{"formula": "TiRuP", "sg": "P-62m", "xc": "PBEsol", "remark": "not checked against measurements; the phonons aren't converged; the lattice has imaginary phonons at 295 K in one or more functionals", "resistivity–mean free path product for transport along a, constant-λ approximation [×10⁻¹⁶ Ω m²]": 27.7, "ρ₀λ product along c (constant mean free path approximation) [×10⁻¹⁶ Ω m²]": 7.02, "product of bulk resistivity and electron mean free path, averaged over current directions, with constant mean free path [×10⁻¹⁶ Ω m²]": 14.0}